SevenNet-l3i5 (machine-learned potential) gives a H_i^0 center in NbCo4Au in F-43m (24-atom supercell, elemental reference states) an E_form of 0.1 eV.
r2SCAN gives a V_Cu^0 center (site 3 of 3) in PtCu3 in C2/m (copper-rich, 32 atoms/cell) an E_form of 1.4 eV.